Simulation summary

Task: estimate the PBEsol result for Ba4AlInSn2Bi2 (Pm).
Answer: density of states within about 0.2 eV of the Fermi level 0.151 states/eV per atom

Q: What does PBEsol give for Mg3Y3PtCu2 (P-62m) (pressure: 4 GPa)?
A: The density of states within about 0.2 eV of the Fermi level is 0.975 states/eV per atom.

Q: What does HISS give for Au3In (Pmmn)?
A: The density of states within about 0.2 eV of the Fermi level is 0.214 states/eV per atom.

Task: estimate the r2SCAN result for CuCo5 (Cmmm).
Answer: density of states within about 0.2 eV of the Fermi level 0.669 states/eV per atom, spin polarisation near the Fermi level -61.10 %, shear modulus (Hill average) 82.76 GPa, Young's modulus (Hill average) 218.2 GPa, largest spin moment on one atom 1.991 μB and Poisson's ratio (Hill average) 0.318

Task: estimate the PBEsol result for Y3RhAgPdGa3 (P-6).
Answer: density of states within about 0.2 eV of the Fermi level 0.789 states/eV per atom

Q: What does r2SCAN give for ZrNiGa (P-62m) (at the lattice parameters of TiNiGa)?
A: The density of states within about 0.2 eV of the Fermi level is 0.467 states/eV per atom.

Q: What does r2SCAN give for PbSnHgSe3 (Imm2)?
A: The density of states within about 0.2 eV of the Fermi level is 0.188 states/eV per atom.

Q: What does vdW-DF give for NbRuFeIn (F-43m) ((001) biaxial strain, ε_∥ = +3%, ε_⊥ = 0)?
A: The density of states within about 0.2 eV of the Fermi level is 0.339 states/eV per atom, the mean Fermi velocity is 1.663 10⁵ m/s, the energy relative to the unstrained cell is 33.82 meV/atom and the mean in-plane stress, positive in tension is 10.23 GPa.

Q: What does revTPSS give for Hf6Bi2P (P-62m)?
A: The density of states within about 0.2 eV of the Fermi level is 0.722 states/eV per atom.

Task: estimate the rev-vdW-DF2 result for LaLiIn5 (P4/mmm).
Answer: density of states within about 0.2 eV of the Fermi level 0.440 states/eV per atom

Q: What does AM05 give for Ti (R-3m) (-0.8% uniaxial deformation along [1-100])?
A: The density of states within about 0.2 eV of the Fermi level is 1.266 states/eV per atom and the mean Fermi velocity is 2.680 10⁵ m/s.

Q: What does r2SCAN+SOC give for Zr3TiC2Sn2 (P3m1) (+2.4% uniaxial deformation along [11-20])?
A: The density of states within about 0.2 eV of the Fermi level is 0.410 states/eV per atom.

Task: estimate the r2SCAN result for GaAl3PSb3 (R3m).
Answer: density of states within about 0.2 eV of the Fermi level 0.030 states/eV per atom

Q: What does rMS-RPBEl give for Mn3As (P6_322) (remark: not the ground state; doubtful: the cells may be in different spin or electronic states, so their differences needn't come from the stated change)?
A: The density of states within about 0.2 eV of the Fermi level is 0.757 states/eV per atom, the spin polarisation near the Fermi level is 30.65 % and the largest spin moment on one atom is 2.028 μB.

Task: estimate the MS1 result for MnP-type NiSi ([001], [010] shear strain component = +4.5%).
Answer: density of states within about 0.2 eV of the Fermi level 0.276 states/eV per atom

Task: estimate the PBEsol result for ScHfGa4 (F-43m) (on the lattice of ScHfAl4).
Answer: density of states within about 0.2 eV of the Fermi level 0.385 states/eV per atom

Task: estimate the r2SCAN result for CoPdNi (Imm2).
Answer: density of states within about 0.2 eV of the Fermi level 0.718 states/eV per atom, mean Fermi velocity 3.890 10⁵ m/s, spin polarisation near the Fermi level -64.68 % and largest spin moment on one atom 2.107 μB

Q: What does rev-vdW-DF2 give for ZrVS2Se2 (P-3m1) (-2% biaxial strain in the (0001) plane) (remark: doubtful: the average over energy may be far from the value at the Fermi level itself, and can even change the other way)?
A: The density of states within about 0.2 eV of the Fermi level is 0.355 states/eV per atom.

Q: What does LDA give for IrRuZnGa (F-43m) ((110)-plane biaxial strain: +1%)?
A: The density of states within about 0.2 eV of the Fermi level is 0.957 states/eV per atom and the mean Fermi velocity is 4.267 10⁵ m/s.

Task: estimate the SCAN+rVV10 result for CaCoRuGe2 (I-4m2) (+0.8% uniaxial strain along [001]).
Answer: density of states within about 0.2 eV of the Fermi level 0.566 states/eV per atom

Q: What does HISS give for BaEuAg2Cu2Ge4 (C222) (+2% uniaxial deformation along [001]) (remark: doubtful)?
A: The density of states within about 0.2 eV of the Fermi level is 0.294 states/eV per atom.

Task: estimate the SOGGA11 result for TiWMoCo (Imm2).
Answer: density of states within about 0.2 eV of the Fermi level 1.112 states/eV per atom, mean Fermi velocity 2.926 10⁵ m/s, spin polarisation near the Fermi level 6.01 % and largest spin moment on one atom 0.858 μB

Task: estimate the SOGGA result for TiAu2 (I4/mmm) ((110)-plane biaxial strain: +1.5%).
Answer: density of states within about 0.2 eV of the Fermi level 0.616 states/eV per atom, mean Fermi velocity 2.143 10⁵ m/s, spin polarisation near the Fermi level 30.56 %, largest spin moment on one atom 0.246 μB, energy relative to the unstrained cell 8.354 meV/atom and mean in-plane stress, positive in tension 5.463 GPa

Q: What does PBEsol give for PbBeS2 (R-3m) (pressure: 1.5 GPa)?
A: The density of states within about 0.2 eV of the Fermi level is 0.101 states/eV per atom.

Task: estimate the HISS result for 1T-SiTe2 (P-3m1) (+3% uniaxial deformation along [11-20]) (remark: doubtful: the k-mesh, or the interpolation on it, may be too coarse).
Answer: density of states within about 0.2 eV of the Fermi level 0.298 states/eV per atom and mean Fermi velocity 4.945 10⁵ m/s

Q: What does rMS-RPBEl give for Ti4NbCo5 (P4/mmm) (pressure: 16 GPa) (remark: doubtful)?
A: The density of states within about 0.2 eV of the Fermi level is 0.696 states/eV per atom and the largest spin moment on one atom is 1.022 μB.

Task: estimate the PBEsol result for L21 CrCo2Ge.
Answer: density of states within about 0.2 eV of the Fermi level 0.615 states/eV per atom, mean Fermi velocity 1.916 10⁵ m/s, spin polarisation near the Fermi level 98.10 % and largest spin moment on one atom 2.091 μB

Q: What does WC give for TiRhCoGa (F-43m) (remark: not the ground state)?
A: The density of states within about 0.2 eV of the Fermi level is 0.588 states/eV per atom, the mean Fermi velocity is 2.633 10⁵ m/s, the spin polarisation near the Fermi level is 42.87 % and the largest spin moment on one atom is 0.731 μB.

Task: estimate the r2SCAN result for Fe3Co3Ni (Fmm2).
Answer: density of states within about 0.2 eV of the Fermi level 0.688 states/eV per atom, spin polarisation near the Fermi level -60.67 % and largest spin moment on one atom 2.924 μB

Q: What does r2SCAN give for Ca2Zn4AlSn3 (C222) (remark: doubtful)?
A: The density of states within about 0.2 eV of the Fermi level is 0.214 states/eV per atom.

Task: estimate the LDA (VWN) result for CuTa4W5 (P4/mmm).
Answer: density of states within about 0.2 eV of the Fermi level 0.572 states/eV per atom

Task: estimate the PBEsol+SOC result for AgCo (P4/mmm).
Answer: density of states within about 0.2 eV of the Fermi level 1.262 states/eV per atom, largest spin moment on one atom 1.746 μB and largest orbital moment on one atom, in size 0.120 μB